Simulation summary

| Formula | Symmetry | System | Functional | Result |
|---|---|---|---|---|
| CuZn₁₀GaS₁₂ | P3 | - | r²SCANh | mean atomic volume 19.4 Å3/atom |
| NiFeZr8Ru7Te8 | F-43m | - | HSE06 hybrid DFT | calculated band gap E_g 1.04 eV |
| Cs₂Ta₂Te₃Se₃ | P3m1 | - | r²SCAN+rVV10 | mean atomic volume 33.5 Å3/atom |
| Pt₈GeB₃ | P3̄m1 | - | r2SCAN meta-GGA | calculated density 16.37 g cm⁻³; energy relative to competing phases 142 meV per atom; cohesive energy 5.84 eV per atom; electronic density of states at the Fermi level N(E_F) 0.24 per eV per atom |
| Mg₁₆PdTi₁₅O₄₈ | R3 | - | r2SCAN meta-GGA | mean atomic volume 10.2 Å3/atom |
| BiZr₄Te₃ | Pmmn | - | r²SCAN+rVV10 | formation energy -0.90 eV per atom |
| CaPbBi₂Mn₄Al₂O₁₆ | P1 | (100) facet | r²SCAN+U+rVV10 | surface energy per unit area 0.34 J/m² |
| BiCoO3 | R3c | - | r2SCAN meta-GGA | rigidity modulus 72 GPa; Young modulus 185 GPa |
| Lu₂₀Pa₃HfZrAl₁₅C₃₂ | P1 | - | r2SCAN meta-GGA | net magnetic moment μ 0.00 μB/atom |
| VGeSi | P4/nmm | - | r2SCAN meta-GGA | rigidity modulus 117 GPa; Young modulus 274 GPa |
| HfTi₄N₅ | I4/m | (001) facet, slab: large | the study of adsorption in BEEF-vdW (on RPBE's structures) | standard deviation of the hydrogen adsorption energy over the BEEF-vdW ensemble 0.24 eV |
| Be₄PoSe₃ | Pmn2₁ | H interstitial defect (Hᵢ) | the study of a defect (r²SCAN+rVV10, against HSE06's band edges) | E_form (mid-gap Fermi level, growth conditions favoring the defect) 0.63 eV |